| Compound | Symmetry | Case | Functional | Remark | Result |
|---|---|---|---|---|---|
| β-Si3N4(0001) with 6.0 NH2/nm² and 6.0 NH/nm² | - | band of the wag of NH2 bonded to Hf and Si (mixed with the skeletal bend at Si bonded to four N; the lower in wavenumber of 2 such; one mode per cell) at the reacting site before the step N-H* + N-Hf(NH2)3* → (N)2Hf(NH2)2* + NH3 (earlier: HfCl4 binds at N-H and loses Cl as HCl, then NH3 replaces the grafted group's Cl with NH2, releasing HCl (three times)), 1.5 nm² cell | PBEsol | not checked against measurements; less sure, as it couples to atoms that were held | IR band intensity per simulation cell (electric field along the surface normal) 3.2 km/mol |
| CuAu-I ordered InGaAs2 | P-4m2 | Ga-site Au, net spin 0 μB at charge 0 and 1 μB at charge -1 | DD-r2SCAN | the spin is unsure | (0/-) thermodynamic transition level above the valence band edge 0.33 eV; (0/-) thermodynamic transition level below the conduction band edge 0.32 eV |
| gaseous InCl2(iPr-amd)⁺ | - | doublet, cation of: dichloro(N,N'-diisopropylacetamidinato)indium | ωB97X-D3(BJ) | - | Hirshfeld charge on In 0.63 e; Hirshfeld atomic charge of each Cl -0.20 e; Hirshfeld charge on the N,N'-di-iso-propylacetamidinate 0.76 e; Hirshfeld spin on In 0.01; Hirshfeld spin population on each Cl atom 0.00; Hirshfeld spin population on the N,N'-diisopropylacetamidinato ligand 0.99 |
| bare Si0.5Ge0.5(100) in the p(2×2) buckled-dimer reconstruction | - | Si atom (bonded to H and 3 C) of intact adsorbed SiHMe3, coverage 0.82 per nm² | HSE06 ΔSCF on r2SCAN+rVV10 geometries | not checked against measurements; one random arrangement of the alloy; less sure, as electrons probably drifted into a level that the hole pulls down | core-level Si 2p3/2 binding-energy shift (relative to Si bonded to H and 3 C in gaseous SiHMe3) -0.08 eV |
| monoclinic ZrO2 | P21/c | complex of O-site N and Zr-site Al, charge +3, spin 1/2, on the O site with 3 Zr at a mean 2.09 Å, about C1 symmetry, nucleus: Al with 4 O at 1.81 to 1.89 Å and 1 N at 1.92 Å, part of the defect, 1.92 Å from the atom with the most spin | PBEsol on HSE06 geometries | the isotropic part lacks core polarization | isotropic hyperfine parameter a for ²⁷Al 23.2 MHz; ²⁷Al dipolar hyperfine coupling b (A∥ = a_iso + 2b) 3.85 MHz |
| bare Ru(0001) | - | band of the Si-C stretch of CH3 bonded to Si (one mode per cell) at the reacting site before the step SiMe3* → SiMe2* + Me* (earlier: SiMe3(NMe2) dissociates at its bond to NMe2), 1.0 nm² cell | rev-vdW-DF2 | - | mean bond length ⟨r⟩ of the stretching bonds 1.904 Å |
| hexagonal GaN | - | Ga-site Sr, charge 0, spin 1/2, about Cs symmetry, nucleus: Ga with 4 N at 1.94 to 2.00 Å, 4.94 Å from the atom with the most spin | DD-PBE0 on HSE06 geometries | - | e²qQ/h for ⁶⁹Ga 9.99 MHz; spin density integrated over the atom's Voronoi cell 0.000 electrons |
| a-InZnO (In:Zn = 1:3) | - | Zn atom (neighbours O at 1.90, 1.93 and 2.11 Å; H at 1.55 Å; nearest metal Zn at 2.55 Å; 1.55 Å from the defect) at an O vacancy with one H 3.5 Å away (charge -1; as H on metal; the missing O was bonded to 1 In and 3 Zn; the metals nearest to the vacant site are Zn at 1.5 Å, Zn at 2.0 Å, Zn at 2.1 Å, In at 2.1 Å and In at 3.5 Å) | LAK on r2SCAN geometries | such values missed their lab check; a learned potential made the glass; it may ionize in a larger cell; metals trap two of the electrons, and in HSE06 such forms are almost never as stable as charge +1; the sign means little, as η is near 1 | nuclear quadrupole coupling constant C_Q of ⁶⁷Zn -28.4 MHz; electric field gradient asymmetry parameter 0.90 |
| (111)-oriented silicon in which every top surface atom carries one H atom | - | etch step (*Si)GeH2Cl + H2O(g) → *SiH + GeH2Cl(OH)(g) (H2O breaking the last Ge-Si back bond), 1.15 nm² cell | transition-state theory on HSE06-D3(BJ)//r2SCAN+rVV10 | r2SCAN+rVV10 missed its lab check on barriers; a lower path may exist | log₁₀ of the barrier-crossing rate (s⁻¹ per free site) from the gas phase at 25 °C and 1 Torr -25.0; log₁₀ of the barrier-crossing rate (s⁻¹ per free site) from the gas phase at 250 °C and 1 Torr -13.4; log₁₀ of the barrier-crossing rate (s⁻¹ per free site) from the gas phase at 600 °C and 1 Torr -7.1; log₁₀ of the surface reaction rate constant k (s⁻¹) from the adsorbed state at 25 °C -19.7; log₁₀ of the surface reaction rate constant k (s⁻¹) from the adsorbed state at 250 °C -6.9 |
| paraguanajuatite (Bi2Se3) | - | C at an interstitial site | r2SCAN+rVV10 with HSE06 band edges | a lower state may be missing; this method missed its lab check | highest thermodynamically stable charge state 4 e |
| aqueous cleavage of the In-O bond of In(OH)2(H2O)-OSn(OH)3 (a cluster model of an oxide of In, Ga, Zn or Sn, such as IGZO or ITO) by water | - | 3 further explicit waters, in pure water, hydrolysis | r2SCAN-D4/SMD//B3LYP-D4 | this method missed its lab check; the change with temperature is unreliable; the metal has fewer neighbors than in many solids, so may react far more easily than its film; the metal may hold too few waters; ωB97M-V's barriers on metals are below measured ones; forms with a further bridge, which can be much lower, were left out | log10 of the pseudo-first-order Eyring rate constant per bond in s⁻¹ at 80 °C in pure water 5.9; log10 of the pseudo-first-order Eyring rate constant per bond in s⁻¹ at 160 °C in pure water 7.0 |
| AlN(0001) with a full mixed monolayer on the first-layer Al atoms (75% OH, 25% H2O) | - | band of the O-H stretch of weakly hydrogen-bonded OH bonded to Al (the lower in wavenumber of 2 such; 6 modes per cell), 1.0 nm² cell | r2SCAN+rVV10 | the slab has an unscreened polarization field; noisy force constants | k∥ (Cartesian, interatomic, along the bond) 47.4 eV/Å² |